HSE06 predicts that CaPtAs [I41md] (r2SCAN structure) has a ρλ along the a axis at constant λ of 18.9 ×10⁻¹⁶ Ω m², a ρ₀λ product along c (constant mean free path approximation) of 50.8 ×10⁻¹⁶ Ω m² and a ρλ (constant λ, from direction-averaged σ) of 23.9 ×10⁻¹⁶ Ω m².
r2SCAN predicts that B2 ScPt [Pm-3m] (r2SCAN-relaxed structure) (remark: the lattice has imaginary phonons at 295 K in one or more functionals) has a ρ₀λ product (constant mean free path approximation) of 7.51 ×10⁻¹⁶ Ω m².
HSE06 gives MnP-type IrSi [Pnma] (remark: not checked against measurements; the lattice has imaginary phonons at 295 K in one or more functionals) a ρλ along the a axis at constant λ of 84.8 ×10⁻¹⁶ Ω m², a (ρ₀λ)_b, constant mean free path of 8.35 ×10⁻¹⁶ Ω m², a ρ₀λ product along c (constant mean free path approximation) of 26.6 ×10⁻¹⁶ Ω m² and a direction-averaged ρ₀λ product (constant mean free path approximation) of 17.7 ×10⁻¹⁶ Ω m².
HSE06 predicts that RbHg2 [Imma] (r2SCAN structure, axes a < b < c) has a ρλ along the a axis at constant λ of 19.4 ×10⁻¹⁶ Ω m², a (ρ₀λ)_b, constant mean free path of 19.9 ×10⁻¹⁶ Ω m², a ρ₀λ product along c (constant mean free path approximation) of 27.9 ×10⁻¹⁶ Ω m² and a ρλ (constant λ, from direction-averaged σ) of 21.8 ×10⁻¹⁶ Ω m².